InAlBSb3 (Imm2), neutral In vacancy, 30-atom cell, from the pure elements by DFT-LDA (remark: doubtful: it includes the strain energy of another functional's geometry) -> formation energy 0.94 eV